{"compound": "CoZn", "space_group": "Pm-3m, no. 221", "method": "optPBE-vdW", "C12 [GPa]": 141.7, "C44 [GPa]": 117.3, "Poisson's ratio (Hill)": 0.339}
{"compound": "NbFePt2", "space_group": "P4/mmm, no. 123", "method": "DFT-PBEsol", "C12 [GPa]": 209.3, "C13 [GPa]": 180.1, "C33 [GPa]": 435.5, "C44 [GPa]": 167.3, "highest spin moment of any atom [μ_B]": 1.383, "Poisson's ratio (Hill)": 0.263}
{"compound": "RuTeF", "space_group": "P3m1", "method": "rVV10", "C12 [GPa]": 54.23, "C13 [GPa]": 39.42, "C33 [GPa]": 61.68, "C44 [GPa]": 17.56, "highest spin moment of any atom [μ_B]": 0.938, "Poisson's ratio (Hill)": 0.383}
{"compound": "FeCo2Pb", "space_group": "Fm-3m, no. 225", "method": "DFT-PBEsol", "C12 [GPa]": 149.6, "C44 [GPa]": 53.93, "highest spin moment of any atom [μ_B]": 2.965, "Poisson's ratio (Hill)": 0.401, "isotropic aggregate V_P [km s⁻¹]": 4.212, "speed of sound (shear waves, polycrystal) [km s⁻¹]": 1.711}
{"compound": "CoNiCu", "space_group": "I4mm, no. 107", "method": "DFT-PBEsol", "C12 [GPa]": 84.88, "C13 [GPa]": 170.5, "C33 [GPa]": 275.0, "C44 [GPa]": 134.1, "highest spin moment of any atom [μ_B]": 1.671, "Poisson's ratio (Hill)": 0.301}
{"compound": "WFeCoSi", "space_group": "F-43m", "method": "BEEF-vdW", "C12 [GPa]": 214.2, "C44 [GPa]": 110.9, "highest spin moment of any atom [μ_B]": 1.359, "Poisson's ratio (Hill)": 0.358, "isotropic aggregate V_P [km s⁻¹]": 5.604, "speed of sound (shear waves, polycrystal) [km s⁻¹]": 2.637}
{"compound": "FeCd2Ag", "space_group": "P4/mmm", "method": "DFT-PBEsol", "C12 [GPa]": 46.23, "C13 [GPa]": 96.50, "C33 [GPa]": 127.3, "C44 [GPa]": 56.43, "highest spin moment of any atom [μ_B]": 2.584, "Poisson's ratio (Hill)": 0.366}
{"compound": "L12 Ni3Pd", "space_group": "Pm-3m", "method": "rVV10", "C12 [GPa]": 147.5, "C44 [GPa]": 106.8, "highest spin moment of any atom [μ_B]": 0.733, "Poisson's ratio (Hill)": 0.308, "isotropic aggregate V_P [km s⁻¹]": 5.513, "speed of sound (shear waves, polycrystal) [km s⁻¹]": 2.902}
{"compound": "CrTiCoSi", "space_group": "F-43m, no. 216", "method": "DFT-r2SCAN", "remark": "doubtful: the run may have ended in a false, metastable or unconverged electronic or spin state", "C12 [GPa]": 150.1, "C44 [GPa]": 98.00, "highest spin moment of any atom [μ_B]": 3.260}
{"compound": "MnNiCu2", "space_group": "I-4m2, no. 119", "method": "DFT-PBEsol", "C12 [GPa]": 145.1, "C13 [GPa]": 142.3, "C33 [GPa]": 235.8, "C44 [GPa]": 110.5, "highest spin moment of any atom [μ_B]": 3.362, "Poisson's ratio (Hill)": 0.305}
{"compound": "SbScF6", "space_group": "R-3", "method": "WC", "C12 [GPa]": 4.31}
{"compound": "FePt2Hg", "space_group": "P4/mmm, no. 123", "method": "DFT-PBEsol", "C12 [GPa]": 115.3, "C13 [GPa]": 162.2, "C33 [GPa]": 246.7, "C44 [GPa]": 50.44, "highest spin moment of any atom [μ_B]": 3.038, "Poisson's ratio (Hill)": 0.368}
{"compound": "HfMnIrRh", "space_group": "F-43m", "method": "DFT-PBEsol", "C12 [GPa]": 188.8, "C44 [GPa]": 109.8, "highest spin moment of any atom [μ_B]": 3.879, "Poisson's ratio (Hill)": 0.356, "isotropic aggregate V_P [km s⁻¹]": 4.570, "speed of sound (shear waves, polycrystal) [km s⁻¹]": 2.159}
{"compound": "ScTiRuFe", "space_group": "F-43m", "method": "DFT-PBEsol", "C12 [GPa]": 105.5, "C44 [GPa]": 58.62, "highest spin moment of any atom [μ_B]": 0.200, "Poisson's ratio (Hill)": 0.315, "isotropic aggregate V_P [km s⁻¹]": 6.143, "speed of sound (shear waves, polycrystal) [km s⁻¹]": 3.194}
{"compound": "MnCo2Pd", "space_group": "P4mm, no. 99", "method": "DFT-PBEsol", "C12 [GPa]": 87.14, "C13 [GPa]": 170.1, "C33 [GPa]": 246.3, "C44 [GPa]": 113.4, "highest spin moment of any atom [μ_B]": 3.406, "Poisson's ratio (Hill)": 0.314}
{"compound": "MoNiCuAl", "space_group": "F-43m, no. 216", "method": "DFT-PBEsol", "C12 [GPa]": 190.4, "C44 [GPa]": 94.44, "highest spin moment of any atom [μ_B]": 0.516, "Poisson's ratio (Hill)": 0.424}